Calculated properties

Task: estimate the r2SCAN meta-GGA result for P occupying an Al site at the coincidence-site-lattice Σ7 (321)[$\bar{1}$11] symmetric tilt boundary in CsCl-type NiAl (solute on the Al site 1.1 Å away from the interface plane, boundary area of 0.92 nm² per solute atom) (remark: not checked against measurements).
Answer: segregation energy E$_{seg}$ (zero: solute substituting in bulk NiAl, negative: bound) -0.32 eV